one Nb atom on suspended single-layer 1H-WSe2 containing one W vacancy, initial adsorption site, atom arriving from below
functional: r2SCAN+rVV10
QTAIM charge of Nb: 1.23 e
Nb magnetic moment (Hirshfeld): 1.80 μ_B
total magnetization: 1 μ_B
shortest niobium–selenium distance: 2.40 Å

Nb_W in a-WN, mean of the per-site values
functional: DFT (r2SCAN)
remark: a learned potential made the glass
QTAIM charge of Nb: 1.71 e
volume of the Bader basin of Nb: 12.2 Å³
Nb magmom: 0.0 μ_B
distance from Nb to its nearest neighbor: 2.06 Å

bare Ru(0001), Nb atom (bonded to 5 Cl, and to 3 Ru of the surface) of intact adsorbed NbCl5, coverage 0.99 per nm²
functional: r2SCAN on r2SCAN+rVV10 geometries
ground-state Bader charge of Nb: 1.86 e
Nb Bader charge (core-hole state, incl. hole charge): 1.42 e
Bader electron gain ΔN of the adsorbate in response to core ionization (overestimates the transferred charge): 1.25

single Nb atom on freestanding monolayer h-BN with a divacancy, at its landing site
functional: r2SCAN+rVV10
QTAIM charge of Nb: 1.48 e
Nb magnetic moment (Hirshfeld): 0.92 μ_B
total magnetization: 1 μ_B
shortest niobium–nitrogen distance: 2.01 Å
shortest niobium–boron distance: 2.30 Å

α-cristobalite SiO2(101) with 4.9 single silanols per nm², Nb atom (bonded to 5 Cl, and to O of the surface) of intact adsorbed NbCl5, coverage 0.61 per nm²
functional: r2SCAN on r2SCAN+rVV10 geometries
ground-state Bader charge of Nb: 2.44 e
Nb Bader charge (core-hole state, incl. hole charge): 2.18 e
Bader electron gain ΔN of the adsorbate in response to core ionization (overestimates the transferred charge): 0.14